Calculated properties

According to r²SCAN+rVV10, one CH4 molecule in hydrogenated amorphous silicon, with 10% H (modelled as H12Si108) (at one cell's bottleneck, in a ring of 9 Si atoms, centred 1.64 Å from the nearest atom of the undisturbed glass, closest contact H to H 1.96 Å) (remark: a learned potential made the glass; bonds of the glass change; a lower path may be missing) has a length of the jump through the saddle point of 6.3 Å, a largest shift in position of a glass atom from before to after the hop of 0.6 Å, an E_TS − E(shallower site) for that single hop at coarser settings of 3.22 eV and a barrier height of that single hop above the lower of its two minima, at coarser numerical settings of 5.67 eV. At the r²SCAN on r²SCAN+rVV10 geometries level, the reaction Si-CH3 + NH3 → Si-NH2 + CH4 of one molecule with one Si-CH3 bond in hydrogenated amorphous silicon-carbon alloy (a-SiC:H) with 42 at.% H (model composition Si40C44H60) (at one 1.89 Å bond picked as typical, with the attacked Si bonded to 4 C, and the leaving C to 3 H and 1 Si at angles of 104°, 109° and 122° to the bond) (remark: barely checked against measurements; the glass is a bond-switching model; probably about 0.2 eV too low, to judge by coupled cluster on molecules) shows a transition-state energy relative to the gas-phase molecule and pristine glass of 2.64 eV and an activation energy relative to the molecule's lowest-energy state next to the bond of 2.77 eV.